DFT results

LAK on r2SCAN geometries run on amorphous In-Ga oxide (In:Ga = 1:5), O atom (bonded to 1 In and 2 Ga; 1.81 Å from the defect) at an O vacancy holding two H (charge +2; as one H on metal and a hydroxyl; the missing O was bonded to 1 In and 2 Ga; nearest metals Ga at 1.8 Å, Ga at 1.9 Å, In at 2.3 Å, Ga at 3.1 Å and Ga at 3.3 Å) (remark: such values missed their lab check; a learned potential made the glass) finished: quadrupole coupling C_Q of ¹⁷O = -4.55 MHz
HISS + transition-state theory with r2SCAN prefactors run on H at an interstitial site in amorphous In-Si oxide (In:Si = 14:1 at. ratio), site-averaged (remark: a learned potential made the glass; not checked against measurements; in r2SCAN it would probably ionise first at some sites) finished: log10 of the lowest-barrier hop's rate per second (charge -1, H moves among the metals, at 100 °C) = 1.6, log10 of the lowest-barrier hop's rate per second (charge -1, H moves among the metals, at 250 °C) = 4.9, log10 of the lowest-barrier hop's rate per second (charge -1, H moves among the metals, at 400 °C) = 6.8
r2SCAN+rVV10 run on OH/H-terminated Si(100)-(2×1) (one of each per dimer, all OH on the same side of the dimer row), band of the Si-O stretch of OH bonded to Si (one mode per cell) at the reacting site after the step O-H* + MoO2Cl2 → O-MoO2Cl* + HCl, lateral cell size 1.2 nm² (remark: the product may have lower forms) finished: mean length of the stretching bonds = 1.676 Å, Cartesian force constant between the bond's two atoms (along the bond) = 21.7 eV/Å²
DFT-r2SCAN run on diffusion of the interstitial B along the coincidence interface of Al3Sc(111) with Ta-terminated WC-type TaN(0001), 1:4 supercell match, relative rotation 0°, with the strain (-1.6% and -1.6%) applied to TaN (remark: this method missed its lab check; an idealized interface) finished: segregation energy from the same defect in bulk Al3Sc (negative if bound) = -0.92 eV
DFT-r2SCAN run on Cl at an interstitial site in amorphous In-Ga oxide (In:Ga = 1:1 at. ratio), charge -1, as a chloride ion, with Cl bonded to In at 2.46 Å, In at 2.66 Å (remark: a learned potential made the glass) finished: highest harmonic wavenumber of the defect's atoms, with the host held = 275 cm-1, Bader charge of that Cl = -0.65 e
LAK on r2SCAN geometries run on amorphous In-Zn-O with In:Zn = 2:1, O atom (bonded to 4 In; 2.93 Å from the defect) at an O vacancy (charge +2; the missing O was bonded to 1 In and 3 Zn; nearest metals Zn at 1.8 Å, Zn at 2.0 Å, In at 2.7 Å, Zn at 2.7 Å and In at 3.3 Å) (remark: such values missed their lab check; a learned potential made the glass) finished: quadrupole coupling C_Q of ¹⁷O = 1.78 MHz
DFT-r2SCAN run on rock-salt MgO, nearest-neighbor H(i)–Ga(Mg) pair, charge -2, C3v symmetry, local vibrational mode: the highest of 2 finished: share of the mode's kinetic energy (on the defect's H) = 0.98, angle of the motion from a ⟨111⟩ direction (for the defect's H) = 1 degrees
harmonic transition-state theory on RPBE//rev-vdW-DF2 run on Ni(CH2CHCH2)2* dissociation to Ni(CH2CHCH2)(CH2CHCH)* + H* on the (111) face of Si-terminated NiSi2 carrying 5.2 CH3 per nm², simulation cell of 1.15 nm² in the surface plane (remark: may be too fast, as any rise to the separated fragments isn't counted; the reactant is unbound in this method, so this means little) finished: log10 of the forward rate constant in s⁻¹ (200 °C) = -1.4, log10 of the forward rate constant in s⁻¹ (300 °C) = 1.0, log10 of the forward rate constant in s⁻¹ (400 °C) = 2.8